[LDA on r2SCAN+rVV10 geometries] zero-bias MIM junction of FE HfO2(001) (Pca2_1) with Al(111) on both sides, monodomain ferroelectric 8 cation layers thick, fcc Al strained to be commensurate with it, sharp interfaces, zero of polarization at cubic fluorite (remark: not checked against measurements; the electrode is strained by up to 7.3%): out-of-plane electric field E_film (negative if opposed to the polarization P) = 1.2 MV/cm
[r2SCAN+rVV10] shorted MIM capacitor with a wurtzite Ga0.67Sc0.33N(0001) dielectric and Rh(111) electrodes, 8-cation-layer monodomain film, zigzag-chain ordering of the minority cation, abrupt interfaces, face-centered cubic rhodium strained to match (remark: not checked against measurements): out-of-plane electric field E_film (negative if opposed to the polarization P) = 1.6 MV/cm
[LDA on r2SCAN+rVV10 geometries] a shorted capacitor of wurtzite Al0.67Sc0.33N (0001) between Mo(110) electrodes, 8 cation planes thick, ordered alloy with zigzag chains of the rarer cation, bcc Mo strained to fit the film, abrupt single-domain model, with 1/3 N removed for each outermost cation at its top interface, polarized toward the top interface (remark: not checked against measurements): out-of-plane electric field E_film (negative if opposed to the polarization P) = -0.4 MV/cm
[LDA on r2SCAN+rVV10 geometries] a shorted capacitor of polar (Pca21) Hf0.5Zr0.5O2 (001) between O-ended RuO2(100) electrodes, 8 cation planes thick, ordered alloy, rutile RuO2 strained to fit the film, abrupt single-domain model, polarization counted from cubic fluorite, with 1/2 H added for each outermost cation at its top interface, polarized toward the top interface (remark: not checked against measurements; an electrode reconstructed; sensitive to spin): out-of-plane electric field E_film (negative if opposed to the polarization P) = -6.9 MV/cm
[r2SCAN+rVV10] short-circuited ZrB2(0001)/Al0.75Y0.25N(0001)/ZrB2(0001) capacitor with a wurtzite film and Zr-terminated electrodes, monodomain layer 8 cation planes thick, lower-fraction cation ordered into zigzag chains, abrupt junctions, ZrB2 (AlB2 prototype) strained to be commensurate with the layer (remark: not checked against measurements; the electrode is strained by up to 5.6%; carriers spilled into the film in r2SCAN+rVV10, so barriers and fields reflect a pinned band edge, not the interface): out-of-plane electric field E_film (negative if opposed to the polarization P) = 12.6 MV/cm
[PBEsol in Quantum ESPRESSO on r2SCAN+rVV10 geometries] zero-bias MIM junction of FE Hf0.5Zr0.5O2(001) (Pca2_1) with Pd(111) on both sides, 8 cation layers thick, ordered alloy, fcc Pd strained to match the film, abrupt interfaces, single domain, polarization relative to cubic fluorite (remark: not checked against measurements; the electrode is strained by up to 5.4%): out-of-plane electric field E_film (negative if opposed to the polarization P) = 3.7 MV/cm
[RPBE on r2SCAN+rVV10 geometries] a shorted capacitor of tetragonal (P42/nmc) ZrO2 (100) between O-ended RuO2(100) electrodes, 8 cation planes thick, clamped to the polar phase's lattice, pseudocubic indices, fourfold axis in the plane along the polar phase's long axis, rutile RuO2 strained to fit the film, single domain (remark: not checked against measurements; an electrode reconstructed; an interface reacted; sensitive to spin): magnitude of the normal component of the electric field within the film = 0.1 MV/cm
[TASK on r2SCAN+rVV10 geometries] shorted capacitor of tetragonal (P4mm) BaTiO3 (001) on SrO-ended SrRuO3(001) and under TiN(001), 17 cation planes thick, ending in TiO2, cubic perovskite SrRuO3 and rock-salt TiN strained to fit the film, abrupt single-domain model, polarized away from the top interface (remark: not checked against measurements; the top electrode is strained by up to 6.1%; sensitive to the k-mesh; sensitive to spin; a band edge is near the Fermi level in r2SCAN+rVV10, so carriers may spill into the film): out-of-plane electric field E_film (negative if opposed to the polarization P) = 0.1 MV/cm
[LDA on r2SCAN+rVV10 geometries] MFM capacitor at V = 0 (film: Pca21 Hf0.5Zr0.5O2 (001), both electrodes: IrO2 (100) with O termination), 8 cation planes thick, ordered alloy, rutile IrO2 strained to fit the film, abrupt single-domain model, polarization counted from cubic fluorite, with 1/2 N added for each outermost cation at its top interface, polarized away from the top interface (remark: not checked against measurements; an electrode reconstructed): out-of-plane electric field E_film (negative if opposed to the polarization P) = -7.2 MV/cm
[PBEsol on r2SCAN+rVV10 geometries] a shorted capacitor of tetragonal (P4mm) PbZr0.5Ti0.5O3 (001) between Cr(001) electrodes, 17 cation planes thick, ending in PbO, ordered alloy, bcc Cr strained to fit the film, abrupt single-domain model (remark: not checked against measurements; sensitive to spin; a band edge is near the Fermi level in r2SCAN+rVV10, so carriers may spill into the film): out-of-plane electric field E_film (negative if opposed to the polarization P) = 0.3 MV/cm
[TASK on r2SCAN+rVV10 geometries] zero-bias MIM junction of FE HfO2(001) (Pca2_1) with Mo(110) on both sides, 8-cation-layer film, bcc-Mo strained to the film lattice, abrupt monodomain model, polarization referenced to the cubic fluorite phase (remark: not checked against measurements): out-of-plane electric field E_film (negative if opposed to the polarization P) = 2.7 MV/cm
[r2SCAN+rVV10] zero-bias MIM junction of FE Hf0.5Zr0.5O2(001) (Pca2_1) with W(110) on both sides, 8 cation planes thick, ordered alloy, bcc W strained to fit the film, abrupt single-domain model, polarization counted from cubic fluorite, with 1/6 O removed for each outermost cation at its top interface, polarized away from the top interface (remark: not checked against measurements): out-of-plane electric field E_film (negative if opposed to the polarization P) = 3.1 MV/cm